1. SnCu$_2$Cl$_6$ (space group No. 146), biaxially strained by -1.5% in the (0001) plane: r2SCAN+D3(BJ) calculated band gap 1.03 eV
2. ZrNb2C2 (space group Immm): PET-MAD-S 1.6 (machine-learned potential) formation energy per atom -0.77 eV per atom